Simulation summary

## Nb3Mo in Pm-3n, (110) surface
DFT (r2SCAN) results
surface formation energy: 2.42 J/m^2